DFT results

Calculations on Ag on Si's site in 3C-SiC (F-43m) (net spin 2 μB at charge +1 and 3 μB at charge 0) with DD-r2SCAN yield an E(1+/0) - E_VBM of 0.50 eV and an E_CBM - E(1+/0) of 2.10 eV.
Calculations on C on B's site next to O on N's site in BN (F-43m) (charge -1, spin 1/2, about Cs symmetry, nucleus: B with 4 N at 1.52 to 1.59 Å, 2.11 Å from the atom with the most spin, mean of 2 alike) with PBEsol on HSE06 geometries yield an isotropic component of the boron-11 hyperfine interaction of 10.7 MHz, a dipolar hyperfine coupling T of ¹¹B (A∥ = a_iso + 2T) of 1.01 MHz, an e²qQ/h for ¹¹B of 0.33 MHz and a local spin population from Voronoi analysis of 0.016 electrons.
With DFT (r2SCAN), we obtain for interstitial copper at the 90° Shockley partial with an gallium core in GaSb (No. 216) (Burgers vector 1/6⟨112⟩, line along ⟨110⟩, glide plane (111), core structure: glide set, with the double-period reconstruction, one defect per 17.3 Å of line) a distance between copper and its closest atom in the bulk, charge +1 of 2.59 Å and a q_Löwdin(Cu), bulk, defect charge +1 of 0.77 e.
Calculations on a Ga atom (bonded to 6 O at 1.92 to 2.27 Å) in amorphous Ga-Zn-O with Ga:Zn = 1:1 (defect-free, quenched sample 7) with HSE06 on r2SCAN geometries (remark: such values missed their lab check; a learned potential made the glass) yield a ⁷¹Ga quadrupole coupling C_Q (eQV_zz/h) of 13.9 MHz.
With optB88-vdW//rev-vdW-DF2, we obtain for N2O(ad) → NO(ad) + N(ad) on Cp/Rh(111) (Cp precoverage 1.9 × 10¹⁴ cm⁻²) (1.57 nm² cell) (remark: the same calculation in rev-vdW-DF2 missed its lab check on clean surfaces' barriers; the clean surface's cell may differ in width) a coverage-induced shift of the transition-state energy from its clean-surface value, both relative to the gas phase of -0.07 eV.
With hybrid DFT (HSE06), we obtain for a pair made of aluminum substituting for tin and antimony substituting for tin (AlSn–SbSn) in rutile SnO2 (charge +1, spin 1/2, about C1 symmetry, nucleus: Sn with 6 O at 2.03 to 2.22 Å, 2.22 Å from the atom with the most spin, the lower in isotropic coupling's size of 2 such) (remark: the isotropic part lacks core polarization) a Fermi contact term of the ¹¹⁹Sn hyperfine interaction of 108 MHz and an axial component b of the tin-119 hyperfine tensor (A∥ = A_iso + 2b) of 6.29 MHz.
Calculations on Al on Zr's site next to Ta on Hf's site in HfZrO4 (Pc) (polar orthorhombic phase, Hf and Zr in alternate (001) planes, charge +1, spin 1/2, about C1 symmetry, nucleus: Hf with 7 O at 2.01 to 2.32 Å, 2.32 Å from the atom with the most spin) with r2SCAN on HSE06 geometries (remark: a lower, rearranged state exists) yield a local spin population from Voronoi analysis of -0.007 electrons.
Calculations on INT2 on the aqueous-phase pathway for Si–N bond breaking by HF in the SiF3-N(SiH3)2 cluster model of silicon nitride (4 further explicit waters, etchant at 1 mol/L, associative path; at this point: adduct) with ωB97M-V/SMD//B3LYP-D4 yield a WBI of the Si–N bond to the leaving group of 0.46, a charge of the central Si in Knizia's intrinsic atomic orbital scheme of 2.05 e and an intrinsic atomic orbital (IAO) charge of the departing nitrogen of -1.12 e.
Calculations on the etch step (*Br)(*OH)GaBr2 → the surface without it + GaBr3(g) (GaBr3 leaving; once the site has reacted with 3 HBr) on bare amorphous InGaZnO4 (at the Ga that starts bonded to O at 1.93, Br at 2.28, Br at 2.28 and Br at 2.39 Å, whose 1.93 Å bond breaks, 1.16 nm² cell) with r2SCAN+rVV10 (remark: one patch of a glass that a learned potential made) yield a HOMO level of the slab before the etch step (E_vac = 0) of -7.10 eV, an energy of the lowest unoccupied state of the initial slab, referenced to vacuum of -5.19 eV, a slab HOMO energy vs. vacuum after reaction, with any gas-phase product removed of -7.08 eV and a bottom of the slab's unoccupied states relative to vacuum at the end of the step, with any evolved gas removed of -5.23 eV.
With r2SCAN+rVV10, we obtain for the restructured bare (0001) surface of β-Si3N4 following adsorption of 9.3 molecules of HF per square nanometer (1.50 nm² cell) (remark: a rebuilt layer, which a real surface needn't reach; from a provisional projection) a ⟨ICOHP⟩ of intact Si–N back bonds before modification (lifted surface Si bearing 3 added F) of -9.89 eV and a ⟨ICOHP⟩ of intact Si–N back bonds after modification (lifted surface Si carrying 3 added F) of -6.18 eV.
With r2SCAN+rVV10, we obtain for HfS2 (No. 164) (1T polytype, in tension along [10-10], other stresses relaxed) (remark: past the first instability in r2SCAN+rVV10) a strain perpendicular to both the pulling direction and [-12-10] at 15% axial extension of -4.2 %, a strain perpendicular to both the pulling direction and [-12-10] at 17.5% axial extension of -5.1 %, a strain perpendicular to both the pulling direction and [-12-10] at 20% axial extension of -5.9 %, a strain perpendicular to both the pulling direction and [-12-10] at 22.5% axial extension of -6.7 %, a strain perpendicular to both the pulling direction and [-12-10] at 25% axial extension of -7.5 % and a strain perpendicular to both the pulling direction and [-12-10] at 27.5% axial extension of -8.4 %.
Calculations on the aqueous cleavage of the Ge-S bond of Ge(OH)3-SGeH3 (a cluster model of sulfur-passivated germanium) by HF (3 further explicit waters, etchant at 1 mol/L, associative path) with ωB97M-V/SMD//B3LYP-D4 (remark: this method missed its lab check; no saddle was found, so a constrained structure stands in for it) yield an electronic energy ΔE of the third TS (rupture of the Ge–S bond) measured from the isolated reactants of 3.8 kJ/mol.